monoclinic PtRuTa2 (001) surface (space group #12), 4.8 Å film
functional: r²SCAN
surface energy γ: 2.2 J/m2

tetragonal InAg4Sc5 (110) surface (space group #123), 9.6 Å film
functional: HSE
remark: doubtful: it includes the strain energy of another functional's geometry
surface energy γ: 1.2 J/m2

cubic AlIrTaLi (110) surface (space group #216), 19.4 Å film
functional: GGA-PBEsol
surface energy γ: 2.5 J/m2

monoclinic Sn2Au3Pd2 (100) surface (space group #12), 9.2 Å film
functional: WC
surface energy γ: 1.2 J/m2

orthorhombic CoLuH3 (100) surface (space group #63), 7.1 Å film
functional: GGA-PBEsol
surface energy γ: 1.7 J/m2

tetragonal IrHf2Si2 (100) surface (space group #127), 6.2 Å film
functional: PET-MAD-S 1.6 (machine-learned potential)
surface energy γ: 2.3 J/m2

monoclinic GaCo4Y4 (010) surface (space group #12), 4.0 Å film
functional: HISS
remark: doubtful: it includes the strain energy of another functional's geometry
surface energy γ: 1.2 J/m2

Ag2Cu7 (space group I4/mmm), (110) surface, 7.7 Å film
functional: GGA-PBEsol
surface energy γ: 1.5 J/m2

B2 PtSc (110) surface (space group #221), 9.2 Å film
functional: GGA-PBEsol
surface energy γ: 1.3 J/m2

CaAu2AgAl2 (space group P-3m1), (10-10) surface, 7.7 Å film
functional: SevenNet-0 (machine-learned potential)
surface energy γ: 1.0 J/m2

monoclinic Ni5Pt2 (100) surface (space group #12), 7.9 Å film
functional: MACE-MPA-0 (machine-learned potential)
surface energy γ: 2.4 J/m2

Ti3GaN (space group P4/mbm), (101) surface, 13.5 Å film
functional: DFT-LDA
remark: doubtful: it includes the strain energy of another functional's geometry
surface energy γ: 2.6 J/m2

ZrIr2Si (space group Cmcm), (001) surface, 10.3 Å film
functional: r2SCAN+SOC
surface energy γ: 3.0 J/m2

Mg4PdBi (space group C2/c), (001) surface, 10.5 Å film
functional: GGA-PBEsol
surface energy γ: 0.9 J/m2

trigonal CuScSe2 (11-20) surface (space group #156), 11.7 Å film
functional: GGA-PBEsol
surface energy γ: 0.6 J/m2

ZrRhAs (space group P-62m), (10-10) surface, 17.2 Å film
functional: GGA-PBEsol
remark: doubtful: the cell's symmetry or starting geometry may have kept it from a lower structure
surface energy γ: 2.2 J/m2

cubic ZnRh2Ge (110) surface (space group #225), 10.6 Å film
functional: r2SCAN+D3(BJ)-ATM
surface energy γ: 1.5 J/m2

tetragonal RhBaGe3 (100) surface (space group #107), 11.3 Å film
functional: r²SCAN
surface energy γ: 0.8 J/m2

NbAu (space group Cmme), (100) surface, 3.6 Å film
functional: GGA-PBEsol
surface energy γ: 2.0 J/m2

orthorhombic WTaSi (010) surface (space group #46), 9.0 Å film
functional: r²SCAN
surface energy γ: 3.2 J/m2

hexagonal Al2O3 (10-10) surface (space group #194), 5.2 Å film
functional: r2SCAN+D3(BJ)
surface energy γ: 1.6 J/m2
measured: Al2O3 (phase not stated): mean surface energy 0.905 J/m² (polycrystal)

trigonal ordered YPt2In0.5Al0.5 (10-10) surface (space group #164), 11.5 Å film
functional: HSE
remark: doubtful: it includes the strain energy of another functional's geometry
surface energy γ: 1.7 J/m2

YTaGe (space group P4/nmm), (100) surface, 4.0 Å film
functional: vdW-DF3-opt1
remark: doubtful: it includes the strain energy of another functional's geometry
surface energy γ: 1.9 J/m2

ferberite (FeWO4) (space group P2/c), (001) surface, 7.4 Å film
functional: r²SCAN
surface energy γ: 1.1 J/m2